Compound, Symmetry, Case, Method, Mean separation ⟨d⟩ between phosphorus and its 6 closest neighbors [Å]
Sc6AsPS4, Pmmn, 2 + 2 superlattice, DFT-r2SCAN, 2.604